Within optPBE-vdW, the neutral fluorine vacancy (site 1 of 2) in monoclinic CsH4AlO2F4 in C2/c (24-atom supercell) is found to have a net spin moment of the cell of 1 μB and a largest spin moment on one atom of 0.071 μB. monoclinic Mg2Ga10B3N3P12 in Cm (distant pair) was studied in HSE (remark: doubtful), where its net spin moment of the cell equals 0.000 μB. Within AM05, carbon incorporated on the nitrogen sublattice (site 1 of 4) in rhombohedral ordered Sn1.5GeSi0.5N4 in R3m (1 of 32 replaced) is found to have a net spin moment of the cell of 1 μB and a largest spin moment on one atom of 0.210 μB. Within r²SCAN, phosphorus incorporated on the oxygen sublattice in cubic BaZrO3 (1 of 24 replaced) is found to have a net spin moment of the cell of 1 μB and a largest spin moment on one atom of 0.468 μB. Within GGA-PBEsol, the neutral chlorine vacancy in rhombohedral Li2TlBiCl6 in R-3 (30-atom supercell) is found to have a net spin moment of the cell of 1 μB and a largest spin moment on one atom of 0.341 μB. Within GGA-PBEsol, antimony incorporated on the selenium sublattice (next to 3 Mg and 3 Pb) in rhombohedral MgPb3Se2Te2 in R3m (1 of 8 replaced) (remark: doubtful) is found to have a net spin moment of the cell of 0.256 μB and a largest spin moment on one atom of 0.051 μB. The neutral zirconium vacancy in tetragonal ordered Hf0.5Zr0.5O2 in I4_1md (48-atom supercell) was studied in DFT-LDA (remark: doubtful: the moment doesn't fit the electron count, so bands are partly filled on this k-mesh), where its net spin moment of the cell equals 3.082 μB and its largest spin moment on one atom equals 0.587 μB. The neutral nitrogen vacancy (site 4 of 6) in tetragonal Hf3Zr2VN6 in P4mm (48-atom supercell) was studied in HSE (remark: not the ground state; doubtful), where its net spin moment of the cell equals 9.223 μB. Within PBEsol+SOC, lanthanum incorporated on the molybdenum sublattice in 2H-MoTe2 in P6_3/mmc (1 of 8 replaced) (remark: doubtful: the moment doesn't fit the electron count, so bands are partly filled on this k-mesh) is found to have a net spin moment of the cell of 2.273 μB, a largest spin moment on one atom of 0.362 μB and a largest orbital moment on one atom, in size of 0.047 μB. A neutral calcium-on-arsenic antisite defect (9-fold site) in hexagonal CaMn6As4 in P-6m2 (33-atom supercell) was studied in DFT-LDA (remark: not the ground state; doubtful: the result may owe much to the strain of another method's geometry), where its net spin moment of the cell equals 52.21 μB and its largest spin moment on one atom equals 3.421 μB. The neutral potassium vacancy in rhombohedral KInO2 in R-3m (28-atom supercell) was studied in MS0, where its net spin moment of the cell equals 1 μB and its largest spin moment on one atom equals 0.094 μB. Hf substituting for Bi in BiBO3 in P21/c (1 in 8) was studied in r²SCAN, where its net spin moment of the cell equals 1 μB and its largest spin moment on one atom equals 0.210 μB. S substituting for Sb in RaCa2Sb2 in P-3m1 (1 in 12) was studied in AM05 (remark: doubtful: the moment doesn't fit the electron count, so bands are partly filled on this k-mesh), where its net spin moment of the cell equals 0.787 μB and its largest spin moment on one atom equals 0.020 μB. Within r²SCAN, neutral interstitial hydrogen in trigonal ordered ZnSe0.125Te0.875 in P3m1 (48-atom supercell) (remark: doubtful: the moment doesn't fit the electron count, so bands are partly filled on this k-mesh) is found to have a net spin moment of the cell of 0.646 μB and a largest spin moment on one atom of 0.184 μB. Within SCAN, lead incorporated on the antimony sublattice in tetragonal Sr2Sb in I4/mmm (1 of 10 replaced) is found to have a net spin moment of the cell of 1 μB and a largest spin moment on one atom of 0.034 μB. Tellurium incorporated on the bromine sublattice (site 4 of 5) in triclinic Y6NiBr10 in P-1 (1 of 20 replaced) was studied in r2SCAN+rVV10, where its net spin moment of the cell equals 1 μB and its largest spin moment on one atom equals 0.103 μB. Within r2SCAN-L, Sc substituting for Nb in rhombohedral KNbO3 in R3m (1 in 7) (remark: doubtful) is found to have a net spin moment of the cell of 2 μB. Mn substituting for Pt in PtN2 in Pa-3 (1 in 16) was studied in vdW-DF-cx, where its net spin moment of the cell equals 3 μB and its largest spin moment on one atom equals 2.945 μB. Within SCAN, sulfur incorporated on the bromine sublattice in tetragonal ordered LiCl0.5Br0.5 in P-4m2 (1 of 8 replaced) is found to have a net spin moment of the cell of 1 μB and a largest spin moment on one atom of 0.495 μB. Within GGA-PBEsol, zinc incorporated on the iron sublattice (site 3 of 3) in trigonal Ba3TiFe2O9 in P-3m1 (1 of 4 replaced) is found to have a net spin moment of the cell of 8.001 μB and a largest spin moment on one atom of 2.196 μB. Within r²SCAN, the neutral cadmium vacancy in tetragonal LiCd2GaS4 in I-42m (32-atom supercell) is found to have a net spin moment of the cell of 2 μB and a largest spin moment on one atom of 0.271 μB. Within r2SCAN+rVV10, niobium incorporated on the aluminum sublattice (6-fold site) in θ-Al2O3 (1 of 12 replaced) is found to have a net spin moment of the cell of 2 μB. Within GGA-PBEsol, a neutral zirconium interstitial in trigonal ordered Hf0.8Zr0.2S0.4Se1.6 in P3m1 (45-atom supercell) (remark: doubtful) is found to have a net spin moment of the cell of 0.213 μB and a largest spin moment on one atom of 0.044 μB. Within r²SCAN, the neutral carbon vacancy in calcite-type MnCO3 (40-atom supercell) is found to have a net spin moment of the cell of 2.001 μB and a largest spin moment on one atom of 4.567 μB.